Relaxed structures from a DFT study of H2O2 adsorbed on GaN(0001), with OH on three in four of the top Ga atoms and H2O on the rest

They can include metastable forms and reference structures, such as a clean host or a free molecule. Learned potentials proposed many of the starting structures, and made any amorphous part.

A slab (Ga48H26N48O14), relaxed in r2SCAN+rVV10 with the first 57 atoms held:
136
Lattice="11.0056 0 0 -5.5028 9.5311 0 0 0 29" pbc="T T F"
H 1.828 0.011 5
H -0.904 1.588 5.001
H 1.827 3.166 5.001
H 7.331 3.188 5
H 4.599 4.765 5.001
H 7.33 6.343 5
H 1.828 6.365 5.001
H -0.904 7.942 5.001
H 1.827 9.52 5.001
N 7.339 0.003 6.021
N 4.586 1.588 5.954
N 10.085 1.588 6.021
N 1.836 3.18 6.021
N 7.339 3.174 6.02
N -0.917 4.766 5.954
N 4.582 4.765 6.021
N -3.667 6.357 6.02
N 1.836 6.351 6.021
N -0.921 7.942 6.021
N 4.586 7.942 5.954
N -3.667 9.528 6.02
Ga 3.708 0.068 6.604
Ga 0.917 1.588 6.64
Ga 6.341 1.589 6.604
Ga 3.708 3.109 6.604
Ga -1.795 3.245 6.604
Ga 0.839 4.766 6.604
Ga 6.42 4.765 6.64
Ga -1.795 6.286 6.604
Ga 3.708 6.422 6.604
Ga 0.917 7.942 6.64
Ga 6.342 7.943 6.604
Ga 3.708 9.463 6.603
N 3.668 0 8.56
N 9.171 0 8.56
N 0.917 1.589 8.56
N 6.42 1.589 8.56
N -1.834 3.177 8.56
N 3.668 3.177 8.56
N 0.917 4.766 8.56
N 6.42 4.766 8.56
N -1.834 6.354 8.56
N 3.668 6.354 8.56
N -4.586 7.943 8.56
N 0.917 7.943 8.56
Ga 1.834 0 9.198
Ga 7.337 0 9.198
Ga -0.917 1.589 9.198
Ga 4.586 1.589 9.198
Ga 1.834 3.177 9.198
Ga 7.337 3.177 9.198
Ga -0.917 4.766 9.198
Ga 4.586 4.766 9.198
Ga -3.668 6.354 9.198
Ga 1.834 6.354 9.198
Ga -0.917 7.943 9.198
Ga 4.586 7.943 9.198
N 1.831 0.005 11.145
N -0.908 1.603 11.139
N 4.588 1.584 11.149
N 1.835 3.169 11.149
N 7.337 3.17 11.141
N -0.914 4.775 11.144
N 4.59 4.769 11.137
N -3.665 6.347 11.139
N 1.828 6.351 11.136
N -0.919 7.944 11.144
N 4.587 7.951 11.132
N 1.826 9.524 11.137
Ga 9.168 0.017 11.761
Ga 0.916 1.585 11.813
Ga 6.422 1.58 11.802
Ga -1.832 3.191 11.791
Ga 3.676 3.176 11.778
Ga 0.917 4.761 11.795
Ga 6.427 4.758 11.783
Ga -1.833 6.358 11.806
Ga 3.664 6.365 11.759
Ga -4.582 7.938 11.774
Ga 0.914 7.935 11.799
Ga -1.839 9.529 11.802
N 9.172 0.028 13.687
N -1.837 3.201 13.726
N 3.691 3.19 13.728
N 6.422 4.747 13.724
N 0.927 4.751 13.741
N 3.672 6.38 13.698
N 0.917 7.918 13.735
N 6.417 7.93 13.713
N -1.852 9.529 13.747
N 0.917 1.588 13.779
N 6.426 1.565 13.757
N -1.844 6.359 13.755
Ga 1.857 3.179 14.35
Ga 4.594 4.79 14.282
Ga 4.584 7.974 14.264
Ga 4.589 1.576 14.37
Ga 10.071 1.613 14.373
Ga 7.344 3.163 14.387
Ga -0.914 4.77 14.401
Ga 1.844 6.342 14.381
Ga 7.326 6.344 14.374
Ga -0.919 7.944 14.404
Ga -3.681 9.515 14.401
Ga 1.848 9.501 14.373
O 9.927 1.648 16.207
O 4.45 1.725 16.203
O 2.252 3.102 16.203
O 7.531 3.208 16.213
O -0.71 4.98 16.21
O 4.566 5.098 16.198
O 2.186 6.157 16.184
O 7.002 6.384 16.198
O -0.84 8.168 16.216
O 4.448 8.177 16.191
O 2.139 9.293 16.184
O -3.989 9.355 16.223
H 9.032 1.966 16.436
H 3.093 2.556 16.366
H 3.673 5.552 16.396
H 5.34 5.681 16.425
H 3.541 8.649 16.363
H -3.634 8.499 16.52
H 5.189 8.761 16.475
H 4.442 0.849 16.62
H 1.466 5.683 16.624
H 7.503 5.684 16.64
H 1.411 8.795 16.584
H 6.755 2.849 16.664
H -1.23 4.355 16.727
H -0.857 7.313 16.668
H 1.534 2.883 16.958
H -0.138 2.111 17.314
H 1.405 0.762 17.67
O 0.6 2.479 17.911
O 1.194 1.285 18.483

A slab (Ga48H26N48O14), relaxed in r2SCAN+rVV10 with the first 57 atoms held:
136
Lattice="11.0056 0 0 -5.5028 9.5311 0 0 0 29" pbc="T T F"
H 1.828 0.011 5
H -0.904 1.588 5.001
H 1.827 3.166 5.001
H 7.331 3.188 5
H 4.599 4.765 5.001
H 7.33 6.343 5
H 1.828 6.365 5.001
H -0.904 7.942 5.001
H 1.827 9.52 5.001
N 7.339 0.003 6.021
N 4.586 1.588 5.954
N 10.085 1.588 6.021
N 1.836 3.18 6.021
N 7.339 3.174 6.02
N -0.917 4.766 5.954
N 4.582 4.765 6.021
N -3.667 6.357 6.02
N 1.836 6.351 6.021
N -0.921 7.942 6.021
N 4.586 7.942 5.954
N -3.667 9.528 6.02
Ga 3.708 0.068 6.604
Ga 0.917 1.588 6.64
Ga 6.341 1.589 6.604
Ga 3.708 3.109 6.604
Ga -1.795 3.245 6.604
Ga 0.839 4.766 6.604
Ga 6.42 4.765 6.64
Ga -1.795 6.286 6.604
Ga 3.708 6.422 6.604
Ga 0.917 7.942 6.64
Ga 6.342 7.943 6.604
Ga 3.708 9.463 6.603
N 3.668 0 8.56
N 9.171 0 8.56
N 0.917 1.589 8.56
N 6.42 1.589 8.56
N -1.834 3.177 8.56
N 3.668 3.177 8.56
N 0.917 4.766 8.56
N 6.42 4.766 8.56
N -1.834 6.354 8.56
N 3.668 6.354 8.56
N -4.586 7.943 8.56
N 0.917 7.943 8.56
Ga 1.834 0 9.198
Ga 7.337 0 9.198
Ga -0.917 1.589 9.198
Ga 4.586 1.589 9.198
Ga 1.834 3.177 9.198
Ga 7.337 3.177 9.198
Ga -0.917 4.766 9.198
Ga 4.586 4.766 9.198
Ga -3.668 6.354 9.198
Ga 1.834 6.354 9.198
Ga -0.917 7.943 9.198
Ga 4.586 7.943 9.198
N 1.847 0.002 11.14
N -0.91 1.597 11.132
N 1.832 3.177 11.147
N 7.33 3.161 11.139
N -0.921 4.768 11.134
N 4.582 4.764 11.141
N 7.337 6.34 11.126
N 1.826 6.363 11.143
N 4.59 7.952 11.133
N 1.827 9.522 11.147
N 4.583 1.591 11.156
N -0.907 7.952 11.158
Ga 3.674 0.007 11.822
Ga 9.17 0.016 11.772
Ga 0.919 1.58 11.791
Ga 6.413 1.571 11.816
Ga 3.664 3.175 11.8
Ga 9.167 3.181 11.779
Ga 0.907 4.772 11.783
Ga 6.422 4.753 11.769
Ga -1.836 6.357 11.777
Ga 3.664 6.366 11.759
Ga -4.572 7.936 11.758
Ga 0.923 7.943 11.837
N 9.189 0.02 13.699
N 0.922 1.57 13.728
N 9.156 3.183 13.716
N 6.416 4.744 13.706
N 0.889 4.781 13.722
N -1.85 6.358 13.706
N 3.677 6.38 13.699
N -4.558 7.92 13.684
N 3.673 0.007 13.79
N 6.413 1.557 13.762
N 3.651 3.196 13.766
N 0.929 7.926 13.811
Ga 1.781 3.189 14.338
Ga 7.331 3.162 14.34
Ga 4.592 4.787 14.279
Ga 4.621 7.963 14.252
Ga -0.916 1.603 14.366
Ga -0.95 4.774 14.364
Ga 1.857 6.325 14.407
Ga 7.337 6.337 14.356
Ga -0.93 7.923 14.381
Ga -3.678 9.515 14.39
Ga 4.555 1.589 14.475
Ga 1.877 9.497 14.468
O 5.836 0.747 16.065
O -0.748 1.847 16.177
O 7.144 2.859 16.178
O 1.629 3.196 16.202
O -1.149 5.002 16.185
O 4.645 5.077 16.2
O 2.24 6.032 16.198
O 7.109 6.143 16.182
O -1.124 7.81 16.225
O 4.834 8.069 16.158
O 2.642 9.2 16.177
O -3.886 9.319 16.217
H 6.365 1.632 16.3
O 3.787 2.05 16.254
H 5.689 8.593 16.35
H 2.844 2.488 16.394
H 3.77 5.565 16.397
H 5.455 5.611 16.429
H 3.969 8.586 16.391
H 0.865 2.633 16.451
H 1.727 5.276 16.526
H -3.067 5.798 16.549
H -1.011 6.885 16.511
H -3.247 8.663 16.533
H 9.467 1.56 16.65
H -0.968 4.171 16.643
H 6.914 3.632 16.703
H 1.99 9.003 16.859
H 4.014 1.424 16.964
H -0.509 8.894 17.037
O 5.404 0.25 17.369

A slab (Ga48H26N48O14), relaxed in r2SCAN+rVV10 with the first 57 atoms held:
136
Lattice="11.0056 0 0 -5.5028 9.5311 0 0 0 29" pbc="T T F"
H 1.828 0.011 5
H -0.904 1.588 5.001
H 1.827 3.166 5.001
H 7.331 3.188 5
H 4.599 4.765 5.001
H 7.33 6.343 5
H 1.828 6.365 5.001
H -0.904 7.942 5.001
H 1.827 9.52 5.001
N 7.339 0.003 6.021
N 4.586 1.588 5.954
N 10.085 1.588 6.021
N 1.836 3.18 6.021
N 7.339 3.174 6.02
N -0.917 4.766 5.954
N 4.582 4.765 6.021
N -3.667 6.357 6.02
N 1.836 6.351 6.021
N -0.921 7.942 6.021
N 4.586 7.942 5.954
N -3.667 9.528 6.02
Ga 3.708 0.068 6.604
Ga 0.917 1.588 6.64
Ga 6.341 1.589 6.604
Ga 3.708 3.109 6.604
Ga -1.795 3.245 6.604
Ga 0.839 4.766 6.604
Ga 6.42 4.765 6.64
Ga -1.795 6.286 6.604
Ga 3.708 6.422 6.604
Ga 0.917 7.942 6.64
Ga 6.342 7.943 6.604
Ga 3.708 9.463 6.603
N 3.668 0 8.56
N 9.171 0 8.56
N 0.917 1.589 8.56
N 6.42 1.589 8.56
N -1.834 3.177 8.56
N 3.668 3.177 8.56
N 0.917 4.766 8.56
N 6.42 4.766 8.56
N -1.834 6.354 8.56
N 3.668 6.354 8.56
N -4.586 7.943 8.56
N 0.917 7.943 8.56
Ga 1.834 0 9.198
Ga 7.337 0 9.198
Ga -0.917 1.589 9.198
Ga 4.586 1.589 9.198
Ga 1.834 3.177 9.198
Ga 7.337 3.177 9.198
Ga -0.917 4.766 9.198
Ga 4.586 4.766 9.198
Ga -3.668 6.354 9.198
Ga 1.834 6.354 9.198
Ga -0.917 7.943 9.198
Ga 4.586 7.943 9.198
N -0.918 1.59 11.142
N 4.585 1.594 11.138
N 1.836 3.171 11.143
N 7.337 3.171 11.137
N -0.919 4.759 11.145
N 4.583 4.779 11.137
N -3.664 6.351 11.131
N -0.908 7.946 11.137
N 4.578 7.951 11.149
N -3.668 9.53 11.128
N 1.83 6.35 11.152
N 1.837 9.524 11.154
Ga 3.667 0.003 11.782
Ga 9.175 0.012 11.817
Ga 0.915 1.577 11.787
Ga 6.415 1.585 11.791
Ga 3.677 3.185 11.781
Ga 9.168 3.171 11.804
Ga 0.911 4.755 11.789
Ga 6.42 4.761 11.764
Ga -1.825 6.358 11.773
Ga 3.666 6.365 11.804
Ga -4.586 7.943 11.766
Ga 0.916 7.937 11.809
N 3.669 0.008 13.708
N 0.921 1.569 13.713
N 6.41 1.583 13.734
N 3.689 3.206 13.729
N 0.902 4.732 13.746
N 6.423 4.769 13.688
N -1.826 6.362 13.714
N -4.577 7.934 13.699
N 9.181 0.024 13.781
N 9.157 3.171 13.751
N 3.663 6.378 13.766
N 0.912 7.919 13.766
Ga 1.854 3.151 14.295
Ga -3.661 6.354 14.258
Ga -0.903 1.613 14.447
Ga 4.578 1.59 14.371
Ga 7.32 3.182 14.361
Ga -0.943 4.766 14.373
Ga 4.608 4.791 14.368
Ga 1.825 6.32 14.377
Ga -0.936 7.962 14.385
Ga 4.613 7.959 14.376
Ga -3.657 9.525 14.376
Ga 1.823 9.524 14.364
O 7.19 0.035 16.236
O 4.3 1.71 16.19
O -0.412 2.094 16.185
O 2.022 2.902 16.202
O 7.252 3.253 16.208
O 4.985 4.87 16.178
O -1.074 5.006 16.208
O 1.869 6.05 16.214
O 7.357 6.148 16.203
O 4.85 8.03 16.212
O -1.152 8.157 16.194
O -3.803 9.386 16.2
H 2.861 2.337 16.368
H 1.181 2.4 16.438
H -2.869 5.58 16.436
H 6.508 5.668 16.431
H 5.701 8.491 16.424
O 8.275 0.991 16.509
H 6.341 3.431 16.495
H 1.061 5.601 16.507
H -3.021 8.9 16.515
H 4.473 0.856 16.613
H 7.772 1.876 16.57
H -1.014 4.125 16.611
H 4.209 5.044 16.722
H -0.935 7.355 16.683
H -0.843 1.514 16.825
H 3.845 7.952 17.095
H 2.473 7.016 17.198
H 2.333 8.562 17.248
O 2.904 7.829 17.652

A slab (Ga48H24N48O12), relaxed in r2SCAN+rVV10 with the first 57 atoms held:
132
Lattice="11.0056 0 0 -5.5028 9.5311 0 0 0 29" pbc="T T F"
H 1.828 0.011 5
H -0.904 1.588 5.001
H 1.827 3.166 5.001
H 7.331 3.188 5
H 4.599 4.765 5.001
H 7.33 6.343 5
H 1.828 6.365 5.001
H -0.904 7.942 5.001
H 1.827 9.52 5.001
N 7.339 0.003 6.021
N 4.586 1.588 5.954
N 10.085 1.588 6.021
N 1.836 3.18 6.021
N 7.339 3.174 6.02
N -0.917 4.766 5.954
N 4.582 4.765 6.021
N -3.667 6.357 6.02
N 1.836 6.351 6.021
N -0.921 7.942 6.021
N 4.586 7.942 5.954
N -3.667 9.528 6.02
Ga 3.708 0.068 6.604
Ga 0.917 1.588 6.64
Ga 6.341 1.589 6.604
Ga 3.708 3.109 6.604
Ga -1.795 3.245 6.604
Ga 0.839 4.766 6.604
Ga 6.42 4.765 6.64
Ga -1.795 6.286 6.604
Ga 3.708 6.422 6.604
Ga 0.917 7.942 6.64
Ga 6.342 7.943 6.604
Ga 3.708 9.463 6.603
N 3.668 0 8.56
N 9.171 0 8.56
N 0.917 1.589 8.56
N 6.42 1.589 8.56
N -1.834 3.177 8.56
N 3.668 3.177 8.56
N 0.917 4.766 8.56
N 6.42 4.766 8.56
N -1.834 6.354 8.56
N 3.668 6.354 8.56
N -4.586 7.943 8.56
N 0.917 7.943 8.56
Ga 1.834 0 9.198
Ga 7.337 0 9.198
Ga -0.917 1.589 9.198
Ga 4.586 1.589 9.198
Ga 1.834 3.177 9.198
Ga 7.337 3.177 9.198
Ga -0.917 4.766 9.198
Ga 4.586 4.766 9.198
Ga -3.668 6.354 9.198
Ga 1.834 6.354 9.198
Ga -0.917 7.943 9.198
Ga 4.586 7.943 9.198
N -0.911 1.597 11.132
N 4.587 1.597 11.15
N 1.84 3.174 11.15
N 7.332 3.162 11.138
N -0.912 4.769 11.141
N 4.586 4.777 11.143
N 1.83 6.35 11.149
N 7.338 6.344 11.137
N -0.915 7.949 11.133
N 4.581 7.947 11.144
N -3.673 9.526 11.132
N 1.833 9.527 11.144
Ga 3.663 0.005 11.783
Ga 9.177 0.015 11.783
Ga 0.917 1.579 11.784
Ga 6.417 1.576 11.809
Ga -1.837 3.183 11.782
Ga 3.679 3.19 11.797
Ga 6.422 4.749 11.78
Ga 0.915 4.759 11.799
Ga -1.827 6.36 11.775
Ga 3.665 6.364 11.805
Ga 0.912 7.94 11.791
Ga 6.417 7.936 11.777
N 3.655 0.012 13.709
N 9.187 0.035 13.721
N 0.926 1.569 13.718
N -1.84 3.194 13.706
N 6.432 4.734 13.71
N -1.825 6.368 13.717
N 0.905 7.934 13.728
N 6.424 7.916 13.721
N 6.414 1.552 13.78
N 3.688 3.212 13.757
N 0.913 4.739 13.768
N 3.658 6.38 13.758
Ga 1.845 3.148 14.309
Ga 7.348 6.332 14.276
Ga 1.859 9.496 14.34
Ga -0.901 1.628 14.376
Ga 4.566 1.585 14.381
Ga 7.353 3.152 14.392
Ga -0.941 4.768 14.378
Ga 4.614 4.806 14.388
Ga 1.819 6.344 14.384
Ga -0.935 7.968 14.371
Ga 4.603 7.966 14.372
Ga -3.668 9.514 14.388
O 4.305 1.695 16.209
O -0.689 1.949 16.171
O 1.996 2.866 16.232
O 7.565 3.039 16.204
O 4.983 5.018 16.187
O -1.079 5.061 16.204
O 7.332 6.103 16.205
O 1.77 6.451 16.223
O -1.098 8.222 16.181
O 4.524 8.196 16.204
O 2.169 9.074 16.215
O -3.855 9.466 16.203
H 3.189 8.852 16.34
H 2.877 2.351 16.384
H 6.455 5.611 16.393
H 1.767 8.182 16.415
H 1.246 2.301 16.523
H -2.889 5.552 16.451
H 5.318 8.686 16.497
H 4.35 0.804 16.591
H 9.446 2.116 16.565
H 4.312 5.537 16.65
H 1.044 5.915 16.571
H -3.137 8.928 16.567
H 6.738 2.827 16.654
H -0.99 4.215 16.662
H -0.921 7.417 16.681
